DFT results

PET-OMat-S (machine-learned potential) run on HfZr3CN3 (space group P4mm), W substituting for Zr (next to 6 N), 1 in 12 finished: substitution energy E_sub = 3.9 eV
r²SCAN run on tetragonal InAl₂As₂Sb (space group I4̄m2) finished: average volume per atom = 27 Å³ per atom
r²SCAN run on Ba₅Sr₂, (112̄0)-oriented slab, about 10 Å thick ({110} on the underlying cubic axes) finished: WF = 2.5 eV
PBEsol run on tetragonal FeRh₅Pt₄ (space group P4/mmm), (1 0 1) surface plane, 10.7 Å film (remark: not the ground state) finished: WF = 5.0 eV
r2SCAN+SOC run on cubic PtGeTe (space group P2₁3), neutral Te vacancy defect, 24-atom cell, from the pure elements (remark: doubtful: it includes the strain energy of another functional's geometry) finished: formation enthalpy = 2.4 eV
rMS-RPBEl run on LiNbO3-type magnesium titanate (space group R3c), substitutional As impurity at the Ti site, 1 in 8 finished: net spin magnetic moment per cell = 1 μ_B, highest spin magnetic moment among all atomic sites = 0.260 μ_B
r²SCAN run on beta-MoB2 (space group R-3m) finished: electronic density of states near the Fermi level (within about 0.4 eV) = 0.281 states/eV per atom
MS1 run on tetragonal CdSn₄Te₅ (space group I4/m), (1 0 0) surface plane, 9.8 Å film finished: CBM depth below vacuum = 4.0 eV
r2SCAN+D3(BJ) run on trigonal Bi₂SSeCl₂ (space group P3m1), substitutional Y impurity at the Bi site (next to 3 Cl and 3 Se), 1 in 8 finished: calculated largest energy gap near the Fermi level = 1.740 eV, calculated E_gap (HOMO-LUMO) = 1.740 eV
HSE06 run on CaYCu2Ge2 (space group P-3m1) finished: calculated band gap = 0.0 eV
PBEsol run on tetragonal Ti₅Mo₃ (space group P4/mmm), (1 1 0) surface plane, 4.5 Å film finished: electronic density of states near the Fermi level (within about 0.2 eV) = 1.240 states/eV per atom
SevenNet-0 (machine-learned potential) run on HfTiW14 (space group Cmmm), neutral W vacancy (site 4 of 6), 32-atom cell, from the pure elements finished: formation enthalpy = 2.9 eV